Simulation summary

When S substituting for Si at the coincidence interface of B20 CoSi(001) with bcc Ta(110) (solute coverage 1 atom per 1.15 nm², 6:15 coincidence cell, 1° rotation, Ta strained 2.7% and -3.2%) is calculated with r2SCAN (remark: this method missed its lab check; an idealized interface, with no sites tried inside the Ta; r2SCAN probably overstates its magnetism; the host has moments that may be an artifact; the interface was relaxed in a higher electronic state; the conductor would break within itself first), the Rice-Wang ΔW_sep per solute, solute retained on the cleaved CoSi surface (< 0 embrittling) is -0.73 eV and the solute-induced change in the work of separation per unit area, with the solute left on the CoSi fracture surface is -0.10 J m⁻².

When the gas-phase dissociation Mg(iPr)2 → Mg(iPr) + iPr is calculated with PBE0-D3(BJ)//ωB97X-D3(BJ) (remark: not checked against measurements), the bond dissociation energy (BDE) at 0 K is 1.85 eV.

We ran PBEsol on HSE06 geometries on a substitutional Cu impurity at the Sn site (Cu_Sn) in rutile SnO2 (charge 0, spin 3/2, about C2v symmetry, nucleus: Cu with 6 O at 1.92 to 2.08 Å, part of the defect and with the most spin) (remark: transition-metal guests' couplings missed their lab check; the ground state is unsure; the orbital term is left out, and may be large) and found that its axial hyperfine parameter b of copper-63 (A∥ = a_iso + 2b) is -7.24 MHz.

When the recoil ejection of F from the surface of initially clean Al(110) surface with F at a coverage of 13.3 × 10¹⁴ cm⁻² (outermost F atom with 1 F-Al bond to the surface, 9.392 eV recoil along the outward surface normal, 0.90 nm² cell, 0 K, single trajectory) is calculated with r²SCAN molecular dynamics, the height gained by the fluorine atom after 59.7 fs is 3.55 Å.

When a stepped Pt(100) surface with a single Al adatom at a close-packed step is calculated with r²SCAN+rVV10 (remark: the program warned about an electronic state), the energy change for attachment to the step from the lower terrace, relative to the terrace site is -0.190 eV.

When the aqueous oxidation of the Ge-Si bond of Ge(OH)-Si at a corner of a ten-atom cage cut from silicon and capped with H, as on a (111) face, with Si elsewhere (a cluster model of SiGe) by HO2⁻ (multistep oxidation in 1 M etchant with 3 extra explicit solvent waters) is calculated with ωB97M-V/SMD//B3LYP-D4 (remark: this method missed its lab check; ωB97M-V's barriers for Ge and SiGe are far above those from measured etch rates), the gas-phase electronic contribution to ΔG‡ at 25 °C is 31.8 kJ/mol, the implicit-solvent correction to the activation free energy at 25 °C is -0.1 kJ/mol, the ΔZPVE term in ΔG‡ (25 °C) is -3.6 kJ/mol, the thermal enthalpy term in the activation free energy at 25 °C is -1.1 kJ/mol and the entropic contribution (−TΔS‡) to the Gibbs free energy of activation at 25 °C is 3.4 kJ/mol.

When an O atom (of a hydroxyl; neighbours Zn at 1.99 Å (which has 4 O), Ga at 2.01 Å (4 O), Zn at 2.25 Å (4 O); H at 0.992 Å; 0.99 Å from the defect) at interstitial H (charge +1; as a hydroxyl; nearest metals Zn at 2.4 Å, Ga at 2.4 Å, Zn at 2.6 Å, In at 2.7 Å and Ga at 3.3 Å) in amorphous indium gallium zinc oxide with an atomic ratio of In:Ga:Zn = 1:1:4 is calculated with r2SCAN (remark: not checked against measurements; a learned potential made the glass; includes a lasting rearrangement of the glass; without the cell's charged background, about 0.2 eV higher per unit of positive charge; with the core hole its sign may differ), the initial-state O 1s core-level binding energy shift relative to the O average in the defect-free film is 0.96 eV and the change in the atom's initial-state O 1s binding energy on introducing the defect is 1.44 eV.

When OH adsorbed on bare monoclinic WO3(001) (coverage 0.92 per nm², intact) is calculated with r²SCAN+rVV10, the surface distortion energy is 0.31 eV, the adsorbate distortion energy is 0.01 eV, the adsorbate-surface interaction energy relative to the deformed fragments is -1.39 eV, the non-local dispersion part of the adsorption energy is -0.16 eV, the change in zero-point vibrational energy on adsorption is 0.12 eV and the ω_max of the adsorbate (harmonic) is 3385 1/cm.

When Zn-doped polar orthorhombic Hf0.5Zr0.5O2 (Pca2₁) with Zn on 3.12% of cation sites and charge-compensating vacancies on 1.56% of O sites ((111) film, +2% epitaxial strain, one Zr16Hf15ZnO63 SQS supercell) is calculated with r²SCAN+rVV10, the average QTAIM atomic charge of Zn is 1.36 e, the average QTAIM atomic charge of Hf is 2.73 e, the average QTAIM atomic charge of Zr is 2.69 e and the average QTAIM atomic charge of O is -1.35 e.

When an In atom (neighbours O at 2.03, 2.24, 2.28, 2.33 and 2.33 Å; H at 1.86 Å; nearest metal Ga at 3.15 Å; 1.86 Å from the defect) at interstitial H (charge -1; as H on metal; nearest metals In at 1.9 Å, In at 1.9 Å, Ga at 3.2 Å, Ga at 3.3 Å and Ga at 3.3 Å) in amorphous indium gallium zinc oxide with an atomic ratio of In:Ga:Zn = 3:1:1 is calculated with LAK ΔSCF on r²SCAN geometries (remark: not checked against measurements; a learned potential made the glass; usually not the lowest form at this charge; without the cell's charged background, about 0.2 eV higher per unit of positive charge), the In 3d core-level binding energy shift relative to the In average in the defect-free film is 0.01 eV.

When C on O's site next to Ca on Hf's site in monoclinic HfO2 [P21/c] (in its lowest form at each charge) is calculated with DD-r²SCAN (remark: not checked against measurements), the relaxation volume of the defect with charge -1, electron chemical potential at the VBM is 11.8 Å³ and the relaxation volume for q = -1, EF at the CBM is 10.6 Å³.

We ran r2SCAN on an extra Rh atom in amorphous Ta2O5 (charge +1, mean over cells' lowest sites) (remark: this method missed its lab check; a learned potential made the glass) and found that its shortest interatomic distance from Rh is 2.01 Å.